Computed values

Within transition-state theory on ωB97M-V//r2SCAN+rVV10, the reaction Mo(MeCp)(CO)2(NO) → Mo(MeCp)(CO)(NO)* + CO (Mo(MeCp)(CO)2(NO) = dicarbonyl(methylcyclopentadienyl)(nitrosyl)molybdenum) at a full inhibitor layer of (dimethylamino)trimethylsilane (bound by SiMe3(NMe2) + H* → SiC3H9* + C2H7N; 2.8 per nm²), less one molecule per cell, on a-SiO2 (4.1 OH/nm²) (surface cell area 1.45 nm², p = 10 Pa) (remark: not checked against measurements; an unconfirmed saddle; one patch of a glass that a learned potential made; the slab has a lower form; with estimated vibrations) is found to have a common logarithm of the net per-site reaction rate in s⁻¹ at 150 °C, competition from other reactions ignored of -10.2, a common logarithm of the net per-site reaction rate in s⁻¹ at 250 °C, competition from other reactions ignored of -8.7 and a common logarithm of the net per-site reaction rate in s⁻¹ at 350 °C, competition from other reactions ignored of -7.6. Within transition-state theory on HSE06-D3(BJ)//r2SCAN+rVV10, the reaction O-H* + Hf(NEtMe)4 → O-Hf(NEtMe)3* + HNEtMe (Hf(NEtMe)4 = tetrakis(ethylmethylamido)hafnium) at a full inhibitor layer of bis(dimethylamino)dimethylsilane (bound by SiMe2(NMe2)2 + H* → SiC4H12N* + C2H7N; 1.7 per nm²) on a-HfO2 (6.7 OH/nm²) (surface cell area 1.19 nm², p = 10 Pa) (remark: not checked against measurements; a surface atom is drawn up, over an unknown barrier; an unconfirmed saddle; one patch of a glass that a learned potential made; with estimated vibrations) is found to have a common logarithm of the net per-site reaction rate in s⁻¹ at 150 °C, competition from other reactions ignored of -14.2, a common logarithm of the net per-site reaction rate in s⁻¹ at 250 °C, competition from other reactions ignored of -12.6 and a common logarithm of the net per-site reaction rate in s⁻¹ at 350 °C, competition from other reactions ignored of -11.4. The reaction SiH3(NSi2H6) → SiH2(NSi2H6)* + H* at a full inhibitor layer of butanethiol (bound by BuSH → C4H9S* + ½ H2; 5.6 per nm²), less one molecule per cell, on TiN (100), bare (surface cell area 1.78 nm², p = 10 Pa) was studied in transition-state theory on r2SCAN+rVV10 (remark: not checked against measurements; assumes that the H is carried off; its electronic state is in doubt; the reference layer relaxed to a lower form; with estimated vibrations), where its common logarithm of the net per-site reaction rate in s⁻¹ at 150 °C, competition from other reactions ignored equals -16.8, its common logarithm of the net per-site reaction rate in s⁻¹ at 250 °C, competition from other reactions ignored equals -14.3 and its common logarithm of the net per-site reaction rate in s⁻¹ at 350 °C, competition from other reactions ignored equals -12.5. The reaction MoCl5 → MoCl4* + Cl* at a full inhibitor layer of phenol (bound by phenol → C6H5O* + ½ H2; 2.7 per nm²), less one molecule per cell, on clean (110) facet of W (surface cell area 1.48 nm², p = 10 Pa) was studied in transition-state theory on optB88-vdW//r2SCAN+rVV10 (remark: not checked against measurements; with estimated vibrations), where its common logarithm of the net per-site reaction rate in s⁻¹ at 250 °C, competition from other reactions ignored equals 4.1, its common logarithm of the net per-site reaction rate in s⁻¹ at 400 °C, competition from other reactions ignored equals 4.1 and its common logarithm of the net per-site reaction rate in s⁻¹ at 550 °C, competition from other reactions ignored equals 3.9. The reaction Ru(EtCp)2 → C14H17Ru* + H* (by C-H scission; Ru(EtCp)2 = bis(ethylcyclopentadienyl)ruthenium) at a full inhibitor layer of (dimethylamino)dimethyl(octyl)silane (bound by SiMe2(nOct)(NMe2) → SiC12H28N* + ½ H2; 1.9 per nm²), less one molecule per cell, on bare Ru(0001) (1.57 nm² cell, gas at 10 Pa) was studied in transition-state theory on rev-vdW-DF2//r2SCAN+rVV10 (remark: not checked against measurements; assumes that the H is carried off; the reference layer relaxed to a lower form; with estimated vibrations), where its common logarithm of the net per-site reaction rate in s⁻¹ at 150 °C, competition from other reactions ignored equals 2.1, its common logarithm of the net per-site reaction rate in s⁻¹ at 250 °C, competition from other reactions ignored equals 1.4 and its common logarithm of the net per-site reaction rate in s⁻¹ at 350 °C, competition from other reactions ignored equals 1.0. Within transition-state theory on optB88-vdW//r2SCAN+rVV10, the reaction [C4H7O2]* + Hf(NMe2)4 → NMe2* + [C4H7O2]Hf(NMe2)3* (Hf(NMe2)4 = tetrakis(dimethylamido)hafnium) at a full inhibitor layer of butanoic acid (bound by nPrCOOH → C4H7O2* + ½ H2; 6.1 per nm²) on clean (111) facet of Cu (surface cell area 1.48 nm², p = 10 Pa) (remark: not checked against measurements; a surface atom is drawn up, over an unknown barrier; from a constrained structure, not a true saddle; the final products' energy is unknown; with estimated vibrations) is found to have a common logarithm of the net per-site reaction rate in s⁻¹ at 150 °C, competition from other reactions ignored of -39.4, a common logarithm of the net per-site reaction rate in s⁻¹ at 250 °C, competition from other reactions ignored of -32.9 and a common logarithm of the net per-site reaction rate in s⁻¹ at 350 °C, competition from other reactions ignored of -28.5.